First-principles data

Formula  System  Method  Remark  Result
α-AlF3(01-12) at its fivefold-coordinated site  ligand transfer F* + AlCl(CH3)2 → CH3* + AlFCl(CH3), which hands CH3 to a top Al atom (originally bonded to 5 F), 1.92 nm² cell  RPBE//r2SCAN+rVV10  not checked against measurements  adsorption energy before reaction (negative if bound) -1.00 eV; reaction energy (from the separated reactants to the separated products) 0.94 eV; reaction energy (from the separated reactants to the adsorbed products, before desorption) -0.26 eV; desorption energy of the gaseous product 1.19 eV
Si(100)-(2×1) with H-Si-Si-H surface dimers  reaction Si-H* + Mo(NtBu)2(NMe2)2 → Si-Mo(NtBu)2(NMe2)* + HNMe2 (ligand exchange on a hydrogen-ended surface), 1.18 nm² cell  r2SCAN+rVV10  not checked against measurements  adsorption energy before reaction (negative if bound) -0.74 eV; reaction energy (from the separated reactants to the separated products) -0.46 eV
SiO2(101) surface in the α-cristobalite phase with a silanol number of 4.9 OH/nm² (single silanols)  etch step (*O)2SiF2 + CH2F2(g) → (*O)SiF3 + *OCH2F (CH2F2 breaking the Si-O back bond; once the site has reacted with 1 HF), 1.63 nm² cell  HSE06-D3(BJ)//r2SCAN+rVV10  not checked against measurements  adsorption energy before reaction (negative if bound) -0.30 eV; reaction energy (from the separated reactants to the product) 0.00 eV; reaction energy (from the separated reactants to the product, at the best site found) -0.14 eV
clean mixed-dimer InP(001)-(2×4) surface  reaction H2S(g) → SH* + H* (dissociative adsorption; SH goes to the In atom and H to the P atom) at the two atoms of one dimer (bare In and bare P), 2.77 nm² cell  r2SCAN+rVV10  not checked against measurements  adsorption energy before reaction (negative if bound) -0.52 eV; reaction energy (from the separated reactants to the product) -1.15 eV